reaction Ru(Cp)* + H* → Ru* + CpH* on Al-terminated RuAl(100)
functional: optB88-vdW//rev-vdW-DF2
remark: the same calculation in rev-vdW-DF2 missed its lab check; the path may rise further; only an estimate, as no saddle converged
activation barrier from reactants adsorbed at infinite separation: 2.57 eV

InGaZnO4 (R3m) with Lu on 25% of the Zn sites (3.1×10²¹ cm⁻³), crystal with Ga and Zn in separate layers, periodic array of neutral dopants, at the undoped r2SCAN lattice, no spin-orbit coupling
functional: LAK on r2SCAN geometries
remark: the same calculation in HSE06 missed its lab check
electron optical effective mass: 0.645 m_0
bare plasma energy: 2.56 eV

H interstitial in amorphous In-Ga-Zn-O (In:Ga:Zn = 1:1:4), sample average
functional: DD-PBE0 + transition-state theory with r2SCAN prefactors
remark: a learned potential made the glass; the activation energy is too high, to judge by measurements
log10 of the effective defect diffusivity in cm²/s at 100 °C, Fermi level at the conduction band minimum, including trapping at charge -1: -19.0
log10 of the effective defect diffusivity in cm²/s at 200 °C, Fermi level at the conduction band minimum, including trapping at charge -1: -15.1
log10 of the effective defect diffusivity in cm²/s at 300 °C, Fermi level at the conduction band minimum, including trapping at charge -1: -12.7
log10 of the effective defect diffusivity in cm²/s at 400 °C, Fermi level at the conduction band minimum, including trapping at charge -1: -10.9

amorphous In-Ga oxide (In:Ga = 1:1), In atom (with a share of the trapped electrons; neighbours O at 2.20, 2.21, 2.24, 2.40 and 2.54 Å; nearest metal Ga at 2.70 Å; 1.65 Å from the defect) at an O vacancy (charge 0; the missing O was bonded to 1 In and 2 Ga; nearest metals Ga at 1.6 Å, In at 1.6 Å, Ga at 2.7 Å, Ga at 3.0 Å and In at 3.2 Å)
functional: LAK on r2SCAN geometries
remark: such values missed their lab check, which had only other elements; a learned potential made the glass
¹¹⁵In nuclear quadrupole coupling constant (C_Q): 291 MHz
electric field gradient asymmetry parameter: 0.60

dissociative ionization of gaseous NbFCl into NbCl + F⁺ + 2 e⁻ by electron impact
functional: PBE0-D3(BJ)//ωB97X-D3(BJ)
remark: not checked against measurements
thermochemical onset at 0 K: 23.71 eV

diamond cubic silicon (space group Fd-3m), substitutional vanadium atom, net magnetization 1 μB (q = 0), 2 μB (q = -1)
functional: HSE06
remark: the spin is unsure; such energies were too low in their lab check
classical (Franck-Condon) emission energy for radiative electron capture at charge 0: 0.89 eV
vertical photoionization energy for electron emission from charge state -1: 0.96 eV
vertical transition energy for radiative hole capture, initial charge state -1: 0.18 eV
vertical hole photoionization energy of the defect in charge state 0: 0.25 eV

Te + W system (two neutral atoms in free space), lowest unrestricted SCF solution located
functional: scalar-relativistic r2SCAN
remark: spin-contaminated, so the true ground state's may differ
net number of unpaired spins at a separation of 0.45 Å: 0.00
net number of unpaired spins at a separation of 1.6 Å: 0.00
net number of unpaired spins at a separation of 1.8 Å: 0.00
net number of unpaired spins at a separation of 2 Å: 0.00

AlN (wurtzite), Mg content 16.7% and Ta content 8.33% of cation sites, (0001) layer biaxially strained by -2%, one Al36Mg8Ta4N48 quasirandom cell, no configurational averaging
functional: r2SCAN
remark: the same calculation in r2SCAN+rVV10 missed its lab check
piezoelectric coupling coefficient kt^2: 5.4 %